First-principles data

At the GGA-PBEsol level, S replacing Br (site 2 of 2) in rhombohedral RbK2SbBr6 (R3, rhombohedral) (1 in 18) shows a substitutional energy of 2.31 eV. According to r2SCAN meta-GGA, tetragonal Rh2NiGa3 (P4/mmm, tetragonal) has an a of 3.006 Å and a lattice constant c of 8.643 Å.